Simulation summary

crystal, symmetry, system, functional, remark, result
tetragonal ordered Rb₁.₅K₀.₅Se, "P4̄m2, tetragonal", -, r²SCAN, -, volume per atom 42.2 A^3/atom
tetragonal ordered Ag₂S₀.₅Se₀.₅, "P4mm, tetragonal", -, BLYP, doubtful: it relaxed to a cell whose proportions differ from the given one's by over 8%; without LO-TO splitting, highest Γ-point phonon frequency 268 cm^-1
orthorhombic Cs₂CdS₂, "Ibam, orthorhombic", -, MS1, -, calculated minimum direct band gap 2.893 eV
CuAu-I Ga₀.₅Al₀.₅As, -, at 4 GPa, r²SCAN, -, unit-cell parameter a 3.950 Å; cell parameter along the c axis 5.574 Å; density 4.707 g/cm³; mean nearest-neighbor separation 2.416 Å; shortest Al–neighbor distance in the first coordination shell 2.415 Å; longest Al–neighbour distance in the first coordination sphere 2.415 Å
MgNi2Zn3, P6/mmm, -, HISS, -, volume per atom 14.3 A^3/atom
tetragonal In₃N₂P, "I4̄m2, tetragonal", -, PET-OMAD-S (machine-learned potential), without LO-TO splitting, highest Γ-point phonon frequency 484 cm^-1
monoclinic Pt₈Pd₃Au, "C2/m, monoclinic", -, optB88-vdW, -, D(E) averaged from about 0.4 eV below to about 0.4 eV above EF 1.437 states/eV per atom
rhombohedral MgCd₂ZnO₄, "R3m, rhombohedral", -, HSE, -, lowest optical phonon frequency at Γ (imaginary shown as negative) 38.07 cm^-1
orthorhombic ScZr₃, "Pmm2, orthorhombic", -, MACE-MPA-0 (machine-learned potential), -, volume per atom 23.3 A^3/atom
rhombohedral KLi₆AsO₆, "R3̄m, rhombohedral", -, GGA-PBEsol, -, calculated minimum direct band gap 2.835 eV
orthorhombic Hf₂Sn, "Cmmm, orthorhombic", -, r²SCAN, without LO-TO splitting, highest Γ-point phonon frequency 177 cm^-1
orthorhombic PdNi₂AgSn₂, "Cmmm, orthorhombic", +1.6% biaxial strain in the (100) plane, r²SCAN, -, calculated bandgap 0.00 eV